Computed values

crystal	symmetry	functional	result
Li3ScP2	P-3m1	r²SCAN with spin–orbit coupling	SOC-induced valence-band spin splitting 0.00 meV; VB spin-splitting coefficient α 0.00 eV Å; spin-splitting energy ΔE (CB) 0.00 meV; CB spin-splitting coefficient α 0.00 eV Å
TiMo2Se4S2	P3m1	r²SCAN+rVV10	mean atoms-in-molecules (AIM) basin volume for Ti 9.0 Å3; mean atoms-in-molecules (AIM) basin volume for Mo 13.8 Å3; mean atoms-in-molecules (AIM) basin volume for Se 24.6 Å3; mean atoms-in-molecules (AIM) basin volume for S 25.7 Å3
Ra2SmReO6	Fm-3m	r2SCAN meta-GGA	total magnetic moment without the 4f contribution 0.00 μB per formula unit
ThTeS	Pnma	r²SCAN with spin–orbit coupling	SOC-induced valence-band spin splitting 0.00 meV; VB spin-splitting coefficient α 0.00 eV Å; spin-splitting energy ΔE (CB) 0.00 meV; CB spin-splitting coefficient α 0.00 eV Å
ErPdGa	Pnma	r2SCAN meta-GGA	hyperbolic spectral bandwidth Δ(ħω) 0.00 eV; ⟨ε_2^inter⟩ (800–2500 nm) 41
InHf2(PO4)3	R-3c	r2SCAN meta-GGA	absolute value of the nuclear quadrupole coupling constant of hafnium 436 MHz; highest-frequency Hf NQR line 93.3 MHz; V_zz at the P nucleus 0.53 ×10²¹ V/m²; η_Q(P) 0.96
Na4ZnAs2	R-3m	r²SCAN+rVV10	average electron effective mass 0.20 m_e
K4PaO5	P-1	r2SCAN meta-GGA	average electron effective mass 19.00 m_e